Simulation summary

| crystal | space group | theory | intensity reflection coefficient at 450 nm [%] | intensity reflection coefficient at 550 nm [%] | intensity reflection coefficient at 633 nm [%] | intensity reflection coefficient at 650 nm [%] |
|---|---|---|---|---|---|---|
| Ga<sub>2</sub>Pt<sub>3</sub>Y | #191 | r²SCAN | 46 | 57 | 57 | 57 |
| Al<sub>2</sub>Zr<sub>5</sub>Hf | #55 | r²SCAN | 59 | 58 | 53 | 54 |
| Ag4GaSn | Imma | r²SCAN | 69 | 64 | 66 | 67 |
| MoGe | #198 | r²SCAN | 50 | 49 | 43 | 41 |
| IrLa<sub>2</sub>Ge<sub>3</sub> | #191 | r²SCAN | 43 | 48 | 49 | 49 |
| NdCuGa3 | I4mm | r²SCAN | 58 | 59 | 60 | 58 |
| SnNiGe | #62 | r²SCAN | 58 | 65 | 64 | 62 |
| L12 Co<sub>3</sub>Nb | - | r²SCAN | 69 | 65 | 66 | 66 |
| Al<sub>4</sub>Au<sub>4</sub>Pd<sub>5</sub> | #87 | r²SCAN | 52 | 55 | 62 | 64 |
| Sn<sub>5</sub>Ni<sub>2</sub>Sc<sub>4</sub> | #10 | r²SCAN | 55 | 58 | 61 | 62 |
| Y<sub>4</sub>SiSe<sub>3</sub> | #221 | r²SCAN | 30 | 28 | 29 | 30 |
| V<sub>8</sub>Ta<sub>3</sub>Ti | #156 | r²SCAN | 62 | 63 | 62 | 62 |
| Sr3Pt8Ge | R3m | r²SCAN | 53 | 53 | 54 | 54 |
| Ni<sub>6</sub>MoW | #25 | r²SCAN | 66 | 63 | 62 | 62 |
| ScRu2Bi | Fm-3m | r²SCAN | 53 | 54 | 56 | 56 |
| Li2PtAl2 | R-3m | r²SCAN | 39 | 60 | 66 | 67 |
| In<sub>3</sub>Zn<sub>2</sub>Y<sub>2</sub> | #63 | r²SCAN | 56 | 60 | 58 | 57 |
| Y4Mg3Cu | P4/mmm | r²SCAN | 49 | 51 | 53 | 53 |
| Zn<sub>3</sub>CuLa | #63 | r²SCAN | 61 | 61 | 65 | 65 |
| Pt<sub>7</sub>Mg | #225 | r²SCAN | 65 | 74 | 79 | 79 |
| Ti<sub>2</sub>ZrHf<sub>6</sub> | #191 | r²SCAN | 55 | 58 | 55 | 55 |
| AuAg<sub>3</sub>Sc | #8 | r²SCAN | 51 | 55 | 60 | 61 |
| CuNi<sub>3</sub>Ba<sub>2</sub>Si<sub>2</sub> | #156 | r²SCAN | 41 | 51 | 52 | 52 |
| Mo<sub>7</sub>Sc<sub>6</sub> | #166 | r²SCAN | 55 | 62 | 62 | 62 |
| RuSc<sub>3</sub>Si<sub>3</sub> | #12 | r²SCAN | 46 | 43 | 43 | 43 |
| Nb<sub>2</sub>Hf<sub>2</sub>C<sub>3</sub> | #12 | r²SCAN | 42 | 44 | 48 | 49 |
| Ga<sub>5</sub>Pd<sub>3</sub>Ca | #63 | r²SCAN | 52 | 57 | 64 | 65 |
| GaIrCoZr | #216 | r²SCAN | 47 | 44 | 42 | 42 |
| Ga<sub>4</sub>PtIr | #141 | r²SCAN | 40 | 65 | 81 | 82 |
| Pd<sub>3</sub>Rh<sub>2</sub>Ti<sub>3</sub> | #189 | r²SCAN | 52 | 50 | 52 | 53 |
| Sr3Hg2Sb4 | C2/m | r²SCAN+rVV10 | 46 | 46 | 45 | 44 |
| Ga<sub>4</sub>CuIr<sub>5</sub> | #123 | r²SCAN | 46 | 48 | 51 | 52 |